Computed values

According to DFT-r2SCAN, an Al4CuNi(210) slab (space group P4/mmm, #123) (no spin) has an electron work function of 4.30 eV. According to r2SCAN+rVV10, GaNaAs4 (space group Pnma, #62) has a volume per atom of 23.2 A^3/atom. At the r2SCAN+U level, V2PbO5 (space group Pmmn, #59) shows a rigidity modulus of 41 GPa and a Young's modulus E of 100 GPa. According to DFT-HSE06, Sn2BaO5 (space group Pbam, #55) has a formation energy per atom of -2.00 eV atom⁻¹. According to DFT-r2SCAN, Zn13K (space group Fm-3c, #226) has a net spin moment of 0.00 μ_B/atom. At the DFT-r2SCAN level, Ti2Ge2N5 (space group P-3m1, #164) shows an α²F-weighted log-average phonon energy from r2SCAN of 30.5 meV, a London magnetic penetration depth of the defect-free crystal from r2SCAN of 87 nm, a coherence length ξ of the defect-free superconductor calculated with the r2SCAN functional of 65 nm, a superconducting gap variation over the Fermi surface (r2SCAN) of 23 % and a r2SCAN product λ⟨ω²⟩ of EPC constant and mean square phonon frequency of 958 meV². According to DFT-r2SCAN, Be3MgO4 (space group P63mc, #186) has a crystallographic density Dx of 3.00 g cm⁻³ and a cohesive energy of 5.93 eV atom⁻¹. At the r2SCAN+rVV10 level, In3KCl6 (space group Pmc21, #26) shows a crystallographic density Dx of 3.48 g cm⁻³, an E_hull (compound itself excluded from the hull) of 105 meV/atom, a cohesive energy of 3.05 eV atom⁻¹ and a D(EF) of 0.18 per eV per atom.